With LDA, we obtain for tetragonal HfFeGe in No. 139 a magnetic moment of 0.45 μB per atom.

Calculations on the (100) surface of monoclinic Co₂Pt in No. 12 (slab thickness = 3.9 Å) with PBEsol+SOC yield a magnetic moment of 1.40 μB per atom.

Calculations on the (110) surface of monoclinic LaCu₂F₆ in No. 12 (slab thickness = 7.4 Å) with r²SCAN+D4 yield a magnetic moment of 0.11 μB per atom.

With GGA-PBEsol, we obtain for the (11-20) surface of CrNbCN in R3m (9.2 Å film) a magnetic moment of 0.12 μB per atom.

Calculations on the (010) surface of monoclinic IrNi₅ in No. 8 (slab thickness = 6.4 Å) with r²SCAN yield a magnetic moment of 0.84 μB per atom.

With r²SCAN, we obtain for the (101̄0) surface of hexagonal CsMnBr₃ in No. 194 (slab thickness = 13.1 Å) (remark: not the ground state) a magnetic moment of 1.00 μB per atom.

With r²SCAN, we obtain for the (100) surface of TlNi3O6 in C2/m (9.4 Å film) a magnetic moment of 0.20 μB per atom.

With HSE, we obtain for a sheet of MoVSe2Te2 in Pm (1 layer) a magnetic moment of 0.17 μB per atom.

Calculations on the (100) surface of orthorhombic SrCrMn₂F₈ in No. 65 (slab thickness = 3.5 Å) with r²SCAN (remark: not the ground state) yield a magnetic moment of 1.14 μB per atom.

Calculations on FeCo6Ga5 in Cmmm with HSE yield a magnetic moment of 0.77 μB per atom.

Calculations on the (11-20) surface of Mn2FeCo in R3m (4.9 Å film) with GGA-PBEsol (remark: doubtful: the cells may be in different spin or electronic states, so their differences needn't come from the stated change) yield a magnetic moment of 1.06 μB per atom.

With SOGGA, we obtain for the (11-20) surface of CuAlF6 in R-3 (4.8 Å film) a magnetic moment of 0.00 μB per atom.

Calculations on the (110) surface of orthorhombic Mg₂Sc₃Ni₂ in No. 65 (slab thickness = 10.8 Å) with GGA-PBEsol yield a magnetic moment of 0.06 μB per atom.

With OFR2, we obtain for cubic HfIrCoGa in No. 216 a magnetic moment of 0.25 μB per atom.

Calculations on the (001) surface of orthorhombic Mn₃Si in No. 59 (slab thickness = 4.2 Å) with r²SCAN (remark: doubtful: the cells may differ in a second way, such as a distortion that only some of them made, so their differences needn't come from the stated change) yield a magnetic moment of 2.29 μB per atom.

With HSE, we obtain for the (112̄0) surface of trigonal Fe₃Co₂Ni in No. 156 (slab thickness = 6.1 Å) (remark: not the ground state) a magnetic moment of 2.31 μB per atom.

With HSE, we obtain for the (112̄0) surface of hexagonal GdGa₂ in No. 191 (slab thickness = 4.2 Å) a magnetic moment of 2.51 μB per atom.

Calculations on orthorhombic Mn₂MoWPt₂Ni₂ in No. 69 with GGA-PBEsol (remark: doubtful) yield a magnetic moment of 0.26 μB per atom.

Calculations on triclinic PdFeCu₃Ni₂ in No. 1 with HISS yield a magnetic moment of 0.76 μB per atom.

Calculations on the (11-20) surface of RbMnVBr6 in P312 (6.7 Å film) with r²SCAN yield a magnetic moment of 0.78 μB per atom.

Calculations on the (100) surface of tetragonal Fe₃PtNi₃ in No. 107 (slab thickness = 3.8 Å) with GGA-PBEsol yield a magnetic moment of 1.63 μB per atom.

Calculations on the (001) surface of Cr2Rh3Pt4 in C2/m (22.9 Å film) with LDA (remark: not the ground state) yield a magnetic moment of 0.36 μB per atom.

Calculations on the (001) surface of tetragonal LiUN₂ in No. 141 (slab thickness = 13.8 Å) with mBEEF yield a magnetic moment of 0.25 μB per atom.

Calculations on monoclinic Fe₂Pt₂Ni₃ in No. 12 with r²SCAN yield a magnetic moment of 1.28 μB per atom.